Computed values

crystal, theory, remark, hole barrier height [eV]
"P63/mmc ZrNi3(10-10) on Fm-3m PbSe(111), fit 2", r²SCAN+rVV10 with HSE06 band edges, this method failed a lab check: a barrier's change between two metals on one substrate, 0.534
Be3Ru on amorphous HfO2, r²SCAN with HSE06 band edges, a learned potential made the glass; doubtful, 4.27
Ir3Co on a-HfSiO4, r²SCAN with HSE06 band edges, a learned potential made the glass; doubtful, 3.65
AlB2-type yttrium disilicide (10-11)/bismuth oxytelluride (101) interface, r²SCAN+rVV10 with HSE06 band edges, this method failed a lab check: a barrier's change between two metals on one substrate, 0.736
Nb3Au on a-HfO2, r²SCAN with HSE06 band edges, a learned potential made the glass; doubtful, 4.02
Sc5Ge3(0001)/bismuth selenide (0001) interface, r²SCAN+rVV10 with HSE06 band edges, this method failed a lab check: a barrier's change between two metals on one substrate, 0.771
CaNi on amorphous HfO2, r²SCAN with HSE06 band edges, a learned potential made the glass; doubtful, 4.57
IrNb on a-HfO2, r²SCAN with HSE06 band edges, a learned potential made the glass; doubtful, 3.89